Computed values

We ran PET-MAD-S 1.6 (machine-learned potential) on 4H-silicon carbide (No. 186) and found that its min. optical phonon freq. at Γ (imag. as negative) is 191.0 cm-1.
When scheelite lanthanum niobate (+1.5% biaxial strain in the (001) plane, other dimensions held) is calculated with DFT (PBE), the min. optical phonon freq. at Γ (imag. as negative) is 98.47 cm-1.